r²SCAN+rVV10 predicts that a (0001)-oriented Y$_{2}$Al$_{2}$Si$_{2}$As surface (R$\bar{3}$m, no. 166) has a surface energy of 1.06 J/m2.
r²SCAN+rVV10 gives NaTi5O4 (P63/mmc) a magnetic moment of 0.00 μ_B/atom.
r2SCAN meta-GGA gives PbY7N7 (P4/mmm) a ρ$_{calc}$ of 6.47 g/cm3, a formation energy with respect to competing phases of 69 meV per atom, a cohesive energy of 6.10 eV per atom and a N(E$_{F}$) of 0.06 per eV per atom.
r²SCAN+rVV10 gives LiGeO$_{2}$F (P2$_{1}$/m, no. 11) a ΔE$_{f}$ of -2.37 eV per atom.
r2SCAN meta-GGA gives CsTh$_{2}$Te$_{3}$ (P4/mmm, no. 123) an incompressibility of 49 GPa.
r²SCAN+rVV10 gives the (011) surface of LaI2Br (Cmcm) (remark: perhaps lowered by a distortion) a surface energy of 0.16 J/m2.
r2SCAN meta-GGA predicts that Zr15Co13Bi15 (Imm2) has a theoretical bandgap of 0.00 eV.
r2SCAN meta-GGA gives the (012) surface of ErScNi (Pnma) (no spin) a WF of 3.24 eV.
r²SCAN+rVV10 predicts that SnS (P21/m) has a magnetic moment of 0.00 μ_B/atom.
r2SCAN meta-GGA gives Ti$_{2}$GeSi$_{2}$Te (P4mm, no. 99) a cell volume per atom of 17.5 Å³ per atom.
r2SCAN meta-GGA predicts that YNb$_{2}$C$_{3}$ (P$\bar{3}$m1, no. 164) has a cell volume per atom of 12.5 Å³ per atom.
r2SCAN meta-GGA gives the (0001) surface of KW19N30 (P-6) a surface energy of 0.40 J/m2.
r2SCAN meta-GGA gives ordered BeSn$_{0.5}$Ge$_{0.5}$P$_{2}$ (I$\bar{4}$, no. 82) an elongation of the equilibrium morphology of 1.05, a degree of flatness of the equilibrium particle shape of 1, an area fraction of the dominant facet family in the Wulff shape of 34 %, an area-weighted mean surface energy from the Wulff construction of 1.08 J/m2, a formation energy of a 5 nm nanoparticle of -0.145 eV per atom and a Wulff shape sphericity Ψ of 0.96.
r2SCAN meta-GGA predicts that CoTi$_{7}$O$_{16}$ (P2$_{1}$/m, no. 11) has a ρ$_{calc}$ of 4.03 g/cm3 and a cohesive energy of 6.44 eV per atom.
r2SCAN meta-GGA predicts that TiSnTe (P4/nmm) has a ρ$_{calc}$ of 7.24 g/cm3, a formation energy with respect to competing phases of 125 meV per atom, a cohesive energy of 3.85 eV per atom and a N(E$_{F}$) of 0.36 per eV per atom.
r2SCAN meta-GGA gives the (011) surface of orthorhombic Ag2SO4 (Fddd) a surface energy of 0.37 J/m2.
r²SCAN+rVV10 predicts that Sc$_{33}$As$_{8}$S$_{32}$ (C2/m, no. 12) has a cell volume per atom of 19.9 Å³ per atom.
r2SCAN meta-GGA gives the (0001) surface of Ba6AsH6I3 (R-3m) a surface energy of 0.36 J/m2.
r2SCAN meta-GGA predicts that a (001)-oriented LiBa$_{2}$InTe$_{3}$ surface (Cmce, no. 64) has a surface energy of 0.21 J/m2.
the study of a defect (r²SCAN+rVV10, along one configuration coordinate) gives Ge on As's site in wurtzite AlAs (P63mc) a room-temperature linewidth of the acceptor emission band of 0.22 eV and a Huang-Rhys factor of the defect of 3.8.
r²SCAN+rVV10 gives CuGaTe$_{2}$ (Pna2$_{1}$, no. 33) a cell volume per atom of 26.9 Å³ per atom.
r2SCAN meta-GGA gives PbGe$_{2}$O$_{6}$ (P$\bar{3}$1m, no. 162) a theoretical smallest direct band-gap energy E$_{g}$,dir of 0.71 eV.
r²SCAN+U predicts that Li$_{7}$Fe$_{11}$O$_{20}$ (C2/m, no. 12) has a theoretical smallest direct band-gap energy E$_{g}$,dir of 1.59 eV.
HSE06 hybrid DFT predicts that Cu$_{2}$SiTe$_{2}$Se (Cmc2$_{1}$, no. 36) has a theoretical smallest direct band-gap energy E$_{g}$,dir of 1.20 eV and a theoretical energy gap including spin-orbit interaction of 0.95 eV.
r2SCAN meta-GGA predicts that a (010)-oriented MgZn$_{2}$Be$_{3}$S$_{6}$ surface (Pc, no. 7) has a surface energy of 0.59 J/m2.
r2SCAN meta-GGA predicts that a (100)-oriented In$_{2}$Cr$_{3}$O$_{12}$ surface (P2$_{1}$/c, no. 14) (spin polarization neglected) has a surface energy of 0.58 J/m2.
r2SCAN meta-GGA predicts that a (112)-oriented Mn$_{2}$Ni$_{4}$GaSn surface (P4/mmm, no. 123) has a surface energy of 1.44 J/m2.
DFT (PBEsol) gives Ba$_{3}$Sr$_{4}$Ge$_{13}$ (P2$_{1}$/m, no. 11) a magnetic moment of 0.00 μ_B/atom.
r²SCAN+rVV10 predicts that KTl$_{3}$V$_{2}$Sb$_{2}$O$_{12}$ (Pm, no. 6) has a magnetic moment of 0.00 μ_B/atom.
the study of a defect in DD-RSH-CAM (with r²SCAN+rVV10's lattice and size correction) predicts that Te_I in In2ThI6 (P2_1/c, monoclinic) has an E$_{C}$ − E$_{D}$ (DD-RSH-CAM) of 2.13 eV, a DD-RSH-CAM acceptor transition level of the defect relative to the valence band maximum of 1.29 eV and a DD-RSH-CAM energy separation between the deepest defect level and the nearer of the VBM and CBM of 1.29 eV.
r2SCAN meta-GGA predicts that GeSi$_{2}$C$_{3}$ (Cmc2$_{1}$, no. 36) has a magnetic moment of 0.00 μ_B/atom.
HSE06 hybrid DFT predicts that CuCd2GaS4 (Cm) has a magnetic moment of 0.00 μ_B/atom.